Crystal & Space group & System & Method & Remark & Result \\
\hline
tungsten molybdenum sulfide (W₂MoS₆) & - & two-dimensional (2D) nanosheet, strained +0.5% along both in-plane axes & DFT-PBEsol & - & electron effective mass 0.37 electron masses \\
Hf9Zr & P-6m2 & - & AM05 & - & volume 21.8 Å³ per atom \\
magnesium hafnium tantalum oxide (MgHfTa₂O₈) & P2, no. 3 & - & DFT-PBE & - & formation energy -3.06 eV per atom \\
GaAlBP₃ & C222₁, no. 20 & - & DFT-PBE & - & volume 17.3 Å³ per atom \\
Ru₂PtNi intermetallic & P3m1, no. 156 & - & DFT-PBEsol & doubtful: the k-mesh, or the interpolation on it, may be too coarse & density of states within about 0.2 eV of the Fermi level 1.295 states/eV per atom \\
platinum palladium nickel silicide (PtPd₂NiSi₄) & Pm, no. 6 & - & MACE-MPA-0 (machine-learned potential) & - & shear modulus (Hill average) 65.44 GPa; Young's modulus (Hill average) 172.2 GPa \\
ordered Ge₀.₂₅Si₀.₇₅O₂ & P2/m, no. 10 & - & HSE03 & - & calculated smallest direct gap 5.654 eV \\
ordered PbHf₀.₅Ti₀.₅O₃ & Amm2, no. 38 & - & DFT-PBEsol & - & lowest optical phonon at the zone centre (negative if imaginary) -71.04 cm⁻¹; mean electronic relative permittivity 6.704; long-wavelength refractive index (mean over directions) 2.589 \\
layered double perovskite BaLaCo₂O₆ & - & - & DFT-PBEsol & doubtful: it includes the strain energy of another functional's geometry & formation energy -2.07 eV per atom \\
Al3PAs2 & P3m1 & -3% uniaxial strain along [11-20], other dimensions held & DFT-PBE & - & energy relative to the unstrained cell 9.136 meV/atom; uniaxial stress, positive in tension -4.361 GPa \\
ordered Ge₀.₂Si₀.₈C & R3m, no. 160 & - & GFN1-xTB (tight binding) & - & hole mass (harmonic mean over directions) 0.683 m_e \\
TlPbI3 & Pm-3m & - & DFT (r2SCAN) & - & bulk modulus 18 GPa \\
zirconium molybdenum sulfide (ZrMoS₅) & I4mm, no. 107 & under 2 GPa & PET-OMat-S (machine-learned potential) & - & volume 33.8 Å³ per atom \\
barium tin telluride (Ba₃Sn₂Te₇) & I4/mmm, no. 139 & under 2 GPa & DFT-PBEsol & - & lattice constant a 5.446 Å; lattice constant c 27.73 Å; density 6.229 g/cm³; mean distance to the nearest neighbour 2.976 Å \\
gallium aluminum arsenide (Ga₅AlAs₆) & Pm, no. 6 & - & PET-OMat-S (machine-learned potential) & without LO-TO splitting & highest zone-center phonon 349 cm⁻¹ \\
Zr₅C₂N₃ & R3̄m, no. 166 & (0001) in-plane biaxial strain of -2.4% & DFT-PBEsol & - & volume 11.8 Å³ per atom \\
W2SeTe3 & - & sheet, +1.5% uniaxial strain in its plane, at right angles to a shortest lattice vector & DFT-PBE & - & lowest optical phonon at the zone centre (negative if imaginary) 72.02 cm⁻¹ \\
potassium lutetium sulfide (KLuS₂) & R3̄m, no. 166 & (101̄0) in-plane biaxial strain of +3% & HSE06@PBE & - & calculated smallest direct gap 4.156 eV \\
Al₆N₃PAs₂ & Cm, no. 8 & - & revPBE+D3(BJ) & - & volume 14.7 Å³ per atom \\
HfTiSi4 & F222 & - & DFT-PBEsol & - & lattice constant a 4.902 Å; lattice constant b 8.393 Å; lattice constant c 8.703 Å; density 6.284 g/cm³; mean distance to the nearest neighbour 2.579 Å \\
barium tantalum tin oxide (Ba₂TaSnO₆) & P4/mmm, no. 123 & - & MACE-MPA-0 (machine-learned potential) & - & volume 15.3 Å³ per atom \\
InGe₂NbO₆ & P4/mmm, no. 123 & - & HSE06@PBE & - & calculated band gap 2.16 eV \\
Fe₈Co₅Ni₃ intermetallic & P2/m, no. 10 & (001) in-plane biaxial strain of -0.8% & EAM (force field) & doubtful: it relaxed to a cell whose proportions differ from the given one's by over 8% & energy relative to the unstrained cell 0.704 meV/atom; mean in-plane stress, positive in tension -1.234 GPa \\
Ge2HfTiO6 & Fm-3m & - & SevenNet-0 (machine-learned potential) & - & formation energy -2.06 eV per atom \\